DFT results

GaIn₅As₄Sb₂ (Pmm2, #25), neutral point defect V_{As} (site 2 of 4), 24-atom cell, μ_i = μ_i(pure element) | PBEsol | formation energy: 2.3 eV
In7GaSe8 (P3m1), neutral Ga interstitial, 48-atom cell, from the pure elements | HSE06+D3(BJ) (remark: doubtful: it includes the strain energy of another functional's geometry) | formation energy: 1.5 eV
ZrSe2Br2 (C2/m), neutral Se interstitial, 30-atom cell, from the pure elements | r²SCAN+D3(BJ)-ATM | formation energy: 1.0 eV
Mo₂WTa (P4/mmm, #123), neutral point defect V_{W}, 32-atom cell, μ_i = μ_i(pure element) | HSE06 (remark: doubtful: it includes the strain energy of another functional's geometry) | formation energy: 5.3 eV
AgRhP₂O₈ (P1̄, #2), neutral point defect Pᵢ, 36-atom cell, μ_i = μ_i(pure element) | PBEsol (remark: doubtful) | formation energy: -1.8 eV
Ge13C (I-4m2), neutral Ge vacancy (site 6 of 7), 28-atom cell, C-rich | MACE-MPA-0 (machine-learned potential) | formation energy: 1.6 eV
Zr₅HfC₅ (P1̄, #2), neutral point defect V_{C} (site 2 of 3), 33-atom cell, μ_i = μ_i(pure element) | r²SCAN+SOC (remark: doubtful: it includes the strain energy of another functional's geometry) | formation energy: 1.5 eV
Al₂Ga₃Sc₃N₈ (P4̄, #81), neutral point defect Ga_{Sc} (site 1 of 2), 32-atom cell, μ_i = μ_i(pure element) | vdW-DF (remark: doubtful: it includes the strain energy of another functional's geometry) | formation energy: 2.3 eV
InLa₄Te₃ (I4/mmm, #139), neutral point defect Inᵢ, 32-atom cell, μ_i = μ_i(pure element) | PBEsol | formation energy: 2.6 eV
Mo₂W₃Nb₂ (R3̄m, #166), neutral point defect V_{W} (next to 6 Mo and 2 W), 28-atom cell, μ_i = μ_i(pure element) | rev-vdW-DF2 (remark: doubtful: it includes the strain energy of another functional's geometry) | formation energy: 4.5 eV
Sb₆SeTe₈, neutral point defect V_{Sb} (next to 1 Se and 5 Te) in a sheet, 30-atom cell, μ_i = μ_i(pure element) | PET-OMat-S+D3(BJ) (machine-learned potential) | formation energy: 1.5 eV
GaIr₃La₂ (R3̄m, #166), neutral point defect Ga_{Ir}, 24-atom cell, μ_i = μ_i(pure element) | BEEF-vdW (remark: doubtful: it includes the strain energy of another functional's geometry) | formation energy: 0.7 eV
BaAlSnH (P3m1), neutral Ba vacancy, 36-atom cell, from the pure elements | r²SCAN | formation energy: 4.7 eV
MoTa₂Si₂C₅ (P3m1, #156), neutral point defect V_{Si} (site 2 of 2), 40-atom cell, μ_i = μ_i(pure element) | r²SCAN+SOC (remark: doubtful: it includes the strain energy of another functional's geometry) | formation energy: 4.4 eV
Ni₃Pt₃Fe₂ (Pmmm, #47), neutral point defect Pt_{Ni} (site 3 of 3), 32-atom cell, μ_i = μ_i(pure element) | r²SCAN+rVV10 (remark: doubtful: it includes the strain energy of another functional's geometry) | formation energy: 0.1 eV
Pb8S5Se3 (P-1), neutral Pb-on-Se antisite (site 2 of 2), 32-atom cell, from the pure elements | PBEsol (remark: doubtful) | formation energy: 2.8 eV
Zn₂Ag₇Ca₃ (C2/m, #12), neutral point defect Ag_{Ca} (20-fold site), 36-atom cell, μ_i = μ_i(pure element) | r²SCAN | formation energy: 1.4 eV
K₂CsBr₃ (Immm, #71), neutral point defect V_{Br} (site 2 of 2), 30-atom cell, μ_i = μ_i(pure element) | HSE06 | formation energy: 4.3 eV
cadmium indium selenide (CdIn₂Se₄) (I4̄2m, #121), neutral point defect V_{Cd}, 28-atom cell, μ_i = μ_i(pure element) | PET-OMat-S (machine-learned potential) (remark: doubtful: the cell, or its vacuum, may be too small for this result) | formation energy: 2.7 eV
RbAg3CdC6N6 (P312), neutral C vacancy, 34-atom cell, from the pure elements | HSE06 (remark: doubtful: it includes the strain energy of another functional's geometry) | formation energy: 3.2 eV
RhPdCu6 (P4/mmm), neutral Rh-on-Pd antisite, 32-atom cell, from the pure elements | r²SCAN | formation energy: 0.6 eV
VW3CN3 (P3m1), neutral C vacancy, 32-atom cell, from the pure elements | SOGGA (remark: doubtful: it includes the strain energy of another functional's geometry) | formation energy: 2.2 eV
Sc2RhIn8 (P4/mmm), neutral In vacancy (site 1 of 3), 33-atom cell, from the pure elements | BLYP (remark: doubtful: it includes the strain energy of another functional's geometry) | formation energy: -0.5 eV
CuIrLa₂Mg₄ (Amm2, #38), neutral point defect Ir_{Mg} (next to 1 Cu, 2 Ir, 5 La and 4 Mg), 24-atom cell, μ_i = μ_i(pure element) | r²SCAN+D3(BJ) (remark: doubtful: it includes the strain energy of another functional's geometry) | formation energy: 0.3 eV